Simulation summary

ordered InP$_{0.25}$As$_{0.5}$Sb$_{0.25}$ [Pmm2, orthorhombic], neutral Sb$_{\mathrm{P}}$ defect, 32-atom cell, from the pure elements
functional: SevenNet-0 (machine-learned potential)
formation energy: 0.28 eV

Hf$_{3}$CN$_{2}$ [P2/m, monoclinic], S$_{\mathrm{N}}$ defect (site 2 of 3), 1 in 8
functional: DFT-PBEsol
substitution energy: 2.69 eV